| formula | space group | system | functional | remark | result |
|---|---|---|---|---|---|
| BV2 | P-3m1, trigonal | - | WC | - | density of states N(E) averaged over approximately EF ± 0.4 eV 0.767 states/eV per atom |
| TaSnPtS6 | - | neutral S vacancy (next to 1 Ta) in a sheet, calculated in a cell of 27 atoms | HSE06 | doubtful | vacuum work function 5.0 eV |
| CaNbVO6 | Cm, monoclinic | - | r2SCAN | doubtful: the cells may differ in a second way, such as a distortion that only some of them made, so their differences needn't come from the stated change | mean separation ⟨d⟩ between vanadium and its 5 closest neighbors 1.861 angstrom; mean separation ⟨d⟩ between niobium and its 5 closest neighbors 1.959 angstrom |
| Mg4Ag2InGaS8 | Amm2, orthorhombic | - | PBEsol | - | harmonic mean of the directional hole effective masses 0.713 m₀; arithmetic mean of the Voigt and Reuss shear moduli 18.04 GPa; E_VRH 49.32 GPa; maximum zone-centre vibrational frequency of the computational cell 359.5 cm⁻¹; median optical transition energy 6.064 eV; ΔH_mix relative to Mg2AgInS4 (I-42m) and Mg2AgGaS4 (I-42m) 3.205 meV per atom |